Simulation summary

When Sc8NiAu2 [C2/m] is calculated with r2SCAN, the plasma frequency is 1.05 eV, the rms Fermi velocity is 1.46 ×10⁵ m/s, the resistivity times mean free path is 71.8 ×10⁻¹⁶ Ω m², the lowest plasma frequency is 0.90 eV, the highest plasma frequency is 1.13 eV and the resistivity times mean free path along best axis is 65.6 ×10⁻¹⁶ Ω m².

We ran r2SCAN on CaAu2GaAl [P4/nmm] and found that its elastic constant (C11) is 123 GPa, its elastic constant (C12) is 54.1 GPa, its elastic constant (C13) is 78.3 GPa, its elastic constant (C33) is 137 GPa, its elastic constant (C44) is 30.2 GPa and its elastic constant (C66) is 23.0 GPa.